With LAK on r2SCAN geometries, we obtain for a Ga atom (bonded to 4 O; 2.28 Å from the defect) at an O vacancy holding one H (charge -1; as H on metal; the missing O was bonded to 3 Ga; nearest metals Ga at 1.5 Å, Ga at 1.5 Å, Ga at 1.8 Å, Ga at 3.3 Å and Ga at 3.5 Å) in a-Ga-Zn-O (cation ratio Ga:Zn = 5:1) (remark: such values missed their lab check; a learned potential made the glass; metals trap two of the electrons) a quadrupole coupling C_Q of ⁷¹Ga of 13.7 MHz.

Calculations on a Ga atom (bonded to 5 O; 3.46 Å from the defect) at interstitial H (charge -1; as H on metal; nearest metals In at 1.8 Å, In at 2.0 Å, Ga at 3.2 Å, Zn at 3.3 Å and Ga at 3.5 Å) in a-InGaZnO (In:Ga:Zn = 3:1:1) with DFT (r2SCAN) (remark: such values missed their lab check; a learned potential made the glass; usually not the lowest form at this charge; the sign means little, as η is near 1) yield a quadrupole coupling C_Q of ⁷¹Ga of -13.4 MHz and a field-gradient asymmetry η of 0.97.

With LAK on r2SCAN geometries, we obtain for a Ga atom (bonded to 4 O; 3.15 Å from the defect) at interstitial H (charge -1; as H on metal; nearest metals Ga at 1.5 Å, In at 2.5 Å, Ga at 2.8 Å, Ga at 2.9 Å and Ga at 3.2 Å) in amorphous In-Ga oxide (In:Ga = 1:5) (remark: such values missed their lab check; a learned potential made the glass; usually not the lowest form at this charge) a quadrupole coupling C_Q of ⁷¹Ga of 20.6 MHz.

Calculations on a Ga atom (bonded to 4 O; 3.86 Å from the defect) at an O vacancy (charge 0; the missing O was bonded to 2 Ga and 1 Zn; nearest metals Ga at 1.5 Å, Ga at 1.5 Å, Zn at 2.3 Å, Ga at 2.9 Å and Ga at 3.3 Å) in a-Ga-Zn-O (cation ratio Ga:Zn = 2:1) with LAK on r2SCAN geometries (remark: such values missed their lab check; a learned potential made the glass) yield a quadrupole coupling C_Q of ⁷¹Ga of 15.4 MHz.

Calculations on a Ga atom (bonded to 4 O; 3.58 Å from the defect) at an O vacancy (charge +2; the missing O was bonded to 2 In and 1 Ga; nearest metals In at 2.1 Å, In at 2.7 Å, Ga at 3.0 Å, Ga at 3.0 Å and Ga at 3.2 Å) in a-In-Ga-O (cation ratio In:Ga = 1:1) with HSE06 on r2SCAN geometries (remark: such values missed their lab check; a learned potential made the glass; includes a lasting rearrangement of the glass) yield a quadrupole coupling C_Q of ⁷¹Ga of -17.2 MHz.

With LAK on r2SCAN geometries, we obtain for a Ga atom (bonded to 5 O; 3.71 Å from the defect) at an O vacancy holding one H (charge +1; as H on metal; the missing O was bonded to 1 In and 2 Ga; nearest metals Ga at 1.7 Å, In at 2.0 Å, Ga at 2.6 Å, Ga at 3.3 Å and In at 3.4 Å) in a-In-Ga-O (cation ratio In:Ga = 1:2) (remark: such values missed their lab check; a learned potential made the glass) a quadrupole coupling C_Q of ⁷¹Ga of 12.0 MHz.

Calculations on a Ga atom (bonded to 5 O at 1.86 to 2.02 Å) in a-InGaZnO (In:Ga:Zn = 2:3:1) (sample 6, generated by quenching, no defect introduced) with r2SCAN with semicore states (remark: such values missed their lab check; a learned potential made the glass) yield a quadrupole coupling C_Q of ⁷¹Ga of -12.3 MHz.

Calculations on a Ga atom (bonded to 4 O; 3.99 Å from the defect) at an O vacancy with one H 2.3 Å away (charge +1; as H on metal; the missing O was bonded to 1 In, 1 Ga and 2 Zn; the metals nearest to the vacant site are Ga at 2.0 Å, Zn at 2.2 Å, Zn at 2.4 Å, In at 3.0 Å and Ga at 3.1 Å) in amorphous InGaZnO4 (a-InGaZnO4) with DFT (r2SCAN) (remark: such values missed their lab check; a learned potential made the glass) yield a quadrupole coupling C_Q of ⁷¹Ga of -14.6 MHz and a field-gradient asymmetry η of 0.75.

With LAK on r2SCAN geometries, we obtain for a Ga atom (bonded to 4 O; 3.52 Å from the defect) at an O vacancy holding one H (charge +1; as H on metal; the missing O was bonded to 1 In, 1 Ga and 1 Zn; nearest metals Ga at 2.1 Å, Zn at 2.1 Å, In at 2.7 Å, Ga at 2.7 Å and Zn at 3.1 Å) in amorphous In-Ga-Zn oxide (In:Ga:Zn = 1:4:1) (remark: such values missed their lab check; a learned potential made the glass) a quadrupole coupling C_Q of ⁷¹Ga of -17.2 MHz.

Calculations on a Ga atom (bonded to 4 O; 3.43 Å from the defect) at interstitial H (charge -1; as H on metal; nearest metals Ga at 1.6 Å, In at 2.1 Å, Ga at 3.0 Å, Ga at 3.1 Å and Ga at 3.4 Å) in a-In-Ga-O (cation ratio In:Ga = 2:1) with HSE06 on r2SCAN geometries (remark: such values missed their lab check; a learned potential made the glass; usually not the lowest form at this charge) yield a quadrupole coupling C_Q of ⁷¹Ga of 24.5 MHz.

Calculations on a Ga atom (bonded to 5 O; 2.87 Å from the defect) at interstitial H (charge -1; as H on metal; nearest metals Ga at 1.6 Å, Ga at 2.0 Å, Ga at 2.7 Å, Ga at 2.9 Å and Ga at 2.9 Å) in amorphous Ga2O3 with DFT (r2SCAN) (remark: such values missed their lab check; a learned potential made the glass; usually not the lowest form at this charge) yield a quadrupole coupling C_Q of ⁷¹Ga of 16.6 MHz and a field-gradient asymmetry η of 0.72.

With HSE06 on r2SCAN geometries, we obtain for a Ga atom (bonded to 4 O and 1 H; to 4 O without the defect; 1.89 Å from the defect) at interstitial H (charge -1; as H on metal; nearest metals Zn at 1.7 Å, Ga at 1.9 Å, Ga at 2.8 Å, In at 2.8 Å and Zn at 2.9 Å) in amorphous In-Ga-Zn oxide (In:Ga:Zn = 1:3:6) (remark: such values missed their lab check; a learned potential made the glass; usually not the lowest form at this charge) a quadrupole coupling C_Q of ⁷¹Ga of 18.1 MHz.

With DFT (r2SCAN), we obtain for a Ga atom (bonded to 4 O; 3.57 Å from the defect) at an O vacancy (charge 0; the missing O was bonded to 1 Ga and 3 Zn; nearest metals Zn at 1.4 Å, Zn at 1.8 Å, Zn at 2.1 Å, Ga at 2.2 Å and Ga at 3.5 Å) in a-Ga-Zn-O (cation ratio Ga:Zn = 1:1) (remark: such values missed their lab check; a learned potential made the glass) a quadrupole coupling C_Q of ⁷¹Ga of -10.0 MHz and a field-gradient asymmetry η of 0.40.

Calculations on a Ga atom (bonded to 4 O; 3.89 Å from the defect) at an O vacancy (charge +2; the missing O was bonded to 1 Ga and 3 Zn; nearest metals Zn at 2.3 Å, Zn at 2.8 Å, Zn at 3.3 Å, Zn at 3.3 Å and Zn at 3.6 Å) in a-Ga-Zn-O (cation ratio Ga:Zn = 1:2) with HSE06 on r2SCAN geometries (remark: such values missed their lab check; a learned potential made the glass; includes a lasting rearrangement of the glass) yield a quadrupole coupling C_Q of ⁷¹Ga of 18.6 MHz.

With LAK on r2SCAN geometries, we obtain for a Ga atom (bonded to 5 O at 1.83 to 2.15 Å) in a-InGaZnO (In:Ga:Zn = 1:2:1) (sample 7, generated by quenching, no defect introduced) (remark: such values missed their lab check; a learned potential made the glass) a quadrupole coupling C_Q of ⁷¹Ga of -22.3 MHz.

With HSE06 on r2SCAN geometries, we obtain for a Ga atom (with a share of the trapped electrons; neighbours O at 1.89, 1.91 and 1.94 Å; nearest metal Zn at 2.56 Å; 1.51 Å from the defect) at an O vacancy with one H 2.1 Å away (charge -1; as H on metal; the missing O was bonded to 1 Ga and 2 Zn; the metals nearest to the vacant site are Ga at 1.5 Å, Zn at 1.6 Å, Zn at 1.9 Å, Ga at 3.3 Å and Zn at 3.4 Å) in amorphous In-Ga-Zn oxide (In:Ga:Zn = 1:1:4) (remark: such values missed their lab check; a learned potential made the glass; it may ionize in a larger cell; metals trap two of the electrons, and in HSE06 such forms are almost never as stable as charge +1) a quadrupole coupling C_Q of ⁷¹Ga of -18.1 MHz and a field-gradient asymmetry η of 0.51.